Simulation summary

the reaction RuO(OH)* → RuO* + OH* on Ru(0001) by rev-vdW-DF2 (remark: this method puts whole depositions too far uphill) => ΔE of reaction with adsorbates at infinite separation 0.28 eV
amorphous SiO2 with 4.1 OH per nm², reaction AlMe3 → AlC2H6* + CH3* (AlMe3 = trimethylaluminium), 1.45 nm² cell by rev-vdW-DF2//r2SCAN+rVV10 (remark: not checked against measurements; one patch of a glass that a learned potential made; the slab has a lower form) => energy change of reaction from isolated reactants to adsorbed products -2.45 eV
Si(100)-(2×1):F with one F on each dimer atom, etch step (*Si)SiF3 → *SiF + SiF2(g) (SiF2 leaving; once the site has reacted with 2 F2; Ge in place of one of the site's Si neighbours), lateral cell area of 1.18 nm² by HSE06-D3(BJ)//r2SCAN+rVV10 (remark: r2SCAN+rVV10 missed its lab check on desorption) => reaction energy to the separated products 2.59 eV, desorption energy of the gaseous reaction product 0.43 eV
reaction Mo((CH3)3CN)2(C2H5)Cl* + H* → Mo((CH3)3CN)2Cl* + C2H6* on Mo(110) by optB88-vdW//rev-vdW-DF2 (remark: this method puts whole depositions too far uphill; a bond is so stretched that an adsorbate may be little more than its pieces) => ΔE of reaction with adsorbates at infinite separation 0.29 eV
*CH3CH2CH2C → *CH2CH2CH2C + *H over Ir(211) by RPBE//rev-vdW-DF2 (remark: not checked against measurements) => ΔE of reaction with adsorbates at infinite separation -0.37 eV
the reaction CO2* → CO* + O* on Al/Ni-terminated NiAl(110) precovered with 4.3 CO per nm², 0.94 nm² cell by optB88-vdW//rev-vdW-DF2 (remark: not checked against measurements) => ΔE of reaction with adsorbates at infinite separation -0.97 eV
the reaction W((CH3)3CN)(N(CH3)2)2* → W(N(CH3)2)2* + (CH3)3CN* on W(110) by optB88-vdW//rev-vdW-DF2 (remark: this method puts whole depositions too far uphill) => ΔE of reaction with adsorbates at infinite separation -1.21 eV
CCHCHCCHCHCHCO* dissociation into CHCHCHCCHCHC* and CO* on Rh(211) by rev-vdW-DF2 (remark: not checked against measurements) => ΔE of reaction with adsorbates at infinite separation -1.10 eV
OH-terminated α-Al2O3(0001) with a bridging-OH coverage of 15.3 per nm², reaction O-H* + (O)2AlMe* → (O)3Al* + CH4 (later ligand exchange; following O-H* + AlMe3 → O-AlMe2* + CH4 and then O-H* + O-AlMe2* → (O)2AlMe* + CH4; the grafted Al is bonded to one Al, two O and one OH of the surface), 1.37 nm² slab cell by HSE06-D3(BJ)//r2SCAN+rVV10 (remark: not checked against measurements) => reaction energy to the separated products 1.86 eV, reaction energy including product desorption, at the best site found 1.41 eV
C2H4* → CH2CH* + H* on Al/Co-terminated CoAl(110) by RPBE//rev-vdW-DF2 (remark: not checked against measurements) => ΔE of reaction with adsorbates at infinite separation -0.16 eV
Ti(NH)F2* → Ti(NH)F* + F* on N/Ti-terminated TiN(100) by rev-vdW-DF2 (remark: this method puts whole depositions too far uphill) => ΔE of reaction with adsorbates at infinite separation 0.88 eV
the reaction AlH(CH3)2F* → AlH(CH3)F* + CH3* on Al/Ir-terminated IrAl(110) by r2SCAN+rVV10//rev-vdW-DF2 (remark: this method puts whole depositions too far uphill; a bond is so stretched that an adsorbate may be little more than its pieces) => ΔE of reaction with adsorbates at infinite separation -0.26 eV
decomposition of Si3H8* to SiH3SiHSiH3* + H* over silicon-terminated C54 TiSi2(111) with additional preadsorbed silicon (8.8 atoms/nm²), simulation cell of 1.36 nm² in the surface plane by optB88-vdW//rev-vdW-DF2 (remark: not checked against measurements) => ΔE of reaction with adsorbates at infinite separation -0.62 eV
amorphous HfO2 with 6.7 OH per 100 Å² of surface, reaction O-H* + HfCp(NMe2)3 → O-Hf(C5H5)(NMe2)2* + HNMe2 (HfCp(NMe2)3 = (cyclopentadienyl)tris(dimethylamido)hafnium) at a full inhibitor layer of butanoic acid (bound by nPrCOOH + OH* → C4H7O2* + H2O; 5.0 per nm²), less one molecule per cell,, lateral cell area: 1.19 nm² by ωB97M-V//r2SCAN+rVV10 (remark: not checked against measurements; a surface atom is drawn up, over an unknown barrier; one patch of a glass that a learned potential made) => energy change of reaction from isolated reactants to adsorbed products -0.33 eV, overall energy change of reaction from isolated reactants to isolated products -0.16 eV
the reaction CH3CH2C* → CH3CHC* + H* on Co/Si-terminated CoSi(100) by optB88-vdW//rev-vdW-DF2 (remark: not checked against measurements) => ΔE of reaction with adsorbates at infinite separation 0.38 eV
elementary step CCCC* → CCC* + C* on Al3Ti(110) with Al termination by optB88-vdW//rev-vdW-DF2 (remark: not checked against measurements) => ΔE of reaction with adsorbates at infinite separation -0.69 eV
amorphous Si3N4 with 4.3 NH2 and 4.3 NH per nm², reaction GeH4 → GeH3* + H* (with the H going to the surface's N, opening one of the surface's Si-N bonds), 1.16 nm² cell by optB88-vdW//r2SCAN+rVV10 (remark: not checked against measurements; its edge-sharing tetrahedra may be unusually reactive; one patch of a glass that a learned potential made; the slab has a lower form) => energy change of reaction from isolated reactants to adsorbed products -0.09 eV